V$_2$CuC (R$\bar{3}$m, no. 166) / HSE06 / DOS within ~0.2 eV of E$_F$ 0.566 states/eV per atom / average v$_F$ 3.830 10⁵ m/s
MgCdSn$_2$O$_6$ (R3, no. 146) / PBEsol / E$_{form}$ -1.8 eV per atom
Lu$_2$IClBr$_4$ (P1, no. 1) / rVV10 (remark: doubtful) / electron effective mass 0.85 m₀
C15 TiCo2 (Fd-3m), +3.6% shear strain between [001] and [110] / r2SCAN+rVV10 / computed VBM–CBM gap 0.0 eV
MoTiSiGe$_3$ (C2, no. 5) / AM05 / DOS within ~0.2 eV of E$_F$ 0.513 states/eV per atom
InGaAlBSb$_4$ (I$\bar{4}$, no. 82) / SOGGA / m$_h$* (harmonic average over directions) 0.080 m₀
NbNi$_5$ (Cmmm, no. 65) / PBEsol (remark: without LO-TO splitting) / top zone-centre optical mode 274 1/cm
Ir$_4$Cd$_4$AlB (C2/m, no. 12) / PBEsol / E$_{form}$ -0.1 eV per atom
Sc$_2$Se$_2$Te (R$\bar{3}$m, no. 166) / LDA (VWN) / m$_h$* (harmonic average over directions) 0.251 m₀
InAl2SbAs2 (P3m1) / TM / electron effective mass 0.09 m₀
In$_3$AlAs$_3$Sb (Pm, no. 6) / SOGGA (remark: without LO-TO splitting) / top zone-centre optical mode 328 1/cm
Si (Ia$\bar{3}$, no. 206), +1% biaxial strain in the (111) plane, other dimensions held / HSE06 / energy relative to the unstrained structure 2.548 meV per atom / average in-plane stress (tensile positive) 2.294 GPa
AuCuAl$_2$Se$_4$ (I$\bar{4}$, no. 82), +3.38% shear strain between [100] and [001] / rev-vdW-DF2 / energy relative to the unstrained structure 1.424 meV per atom / σ$_{shear}$ 0.750 GPa
Hf2WAu (P4/mmm) / PBEsol / DOS within ~0.2 eV of E$_F$ 0.756 states/eV per atom / average v$_F$ 4.375 10⁵ m/s / modulus of rigidity (Hill average) 58.45 GPa / E$_{VRH}$ 157.4 GPa / C11 245.2 GPa / C12 152.8 GPa
ordered Si$_{0.5}$Sn$_{0.5}$ (Cm, no. 8), at 3 GPa / PET-OMAD-S (machine-learned potential) / lowest zone-center optical phonon frequency (negative if imaginary) 40.74 1/cm
YPt$_4$CuGa$_2$ (P4/mmm, no. 123) / HSE06 / DOS within ~0.2 eV of E$_F$ 0.285 states/eV per atom
MgBe2F6 (P-31m) / r2SCAN (remark: doubtful) / m$_h$* (harmonic average over directions) 6.757 m₀
BeZnTe$_2$ (R3m, no. 160) / GLLB-SC / computed VBM–CBM gap 2.7 eV
Cu$_2$ZnSnSe$_3$S (Cm, no. 8) / r2SCAN / average bond length from S to its 4 closest atoms 2.348 angstrom / average bond length from Se to its 4 closest atoms 2.470 angstrom
Pb$_3$CdSeTe$_3$ (Amm2, no. 38) / HSE06 / computed lowest direct band-gap energy E$_{dir}$ 1.079 eV
Fe$_4$Al$_3$ (I4/mmm, no. 139), +1.5% uniaxial strain along [001] / HSE06 / atomic volume 13 Å³/atom
AgAlO$_2$ (P6$_3$/mmc, no. 194) / LDA (remark: doubtful) / m$_h$* (harmonic average over directions) 2.464 m₀
LiCaAs (P$\bar{6}$m2, no. 187) / PBEsol (remark: without LO-TO splitting) / top zone-centre optical mode 454 1/cm
Ba$_3$SiSe$_2$S$_2$O (Cm, no. 8) / AK13 / mean electronic dielectric constant ε$_∞$ 3.981 / long-wavelength index of refraction (isotropic average) 1.995
ScPtAl (P-62m), on the lattice of ScPtGa / r2SCAN / DOS within ~0.2 eV of E$_F$ 0.628 states/eV per atom
Na$_6$OTe$_2$ (Fm$\bar{3}$m, no. 225) / HSE06 / computed VBM–CBM gap 1.5 eV
K$_2$PdH$_6$ (Fm$\bar{3}$m, no. 225) / PBEsol+DMFT / largest long-lived d-shell local moment in the paramagnetic state 0.000 μ_B / maximum equal-time d-shell moment 0.836 μ_B
SbRhF6 (R-3) / evGW0@PBEsol / computed lowest direct band-gap energy E$_{dir}$ 3.847 eV
Ta2NbRu6Pt3 (C2/m), at 4 GPa / WC / DOS within ~0.4 eV of E$_F$ 0.729 states/eV per atom
Ti$_2$Si$_5$C$_7$ (R3m, no. 160) / TASK / computed lowest direct band-gap energy E$_{dir}$ 1.710 eV
Al5AsSb4 (R3m), +1% uniaxial strain along [1-100] / LDA / computed lowest direct band-gap energy E$_{dir}$ 0.336 eV
Zr3Cu2 (I4/mmm) / SevenNet-l3i5 (machine-learned potential) / C44 37.82 GPa / Poisson's ratio (Voigt–Reuss–Hill average) 0.342 / aggregate compressional wave velocity V$_P$ 4.325 km/s / S-wave velocity of the polycrystalline material 2.118 km/s / Debye temperature Θ$_D$ from the average sound velocity 265.9 K; vs measured: Zr3Cu2 (amorphous): Debye temperature 180 K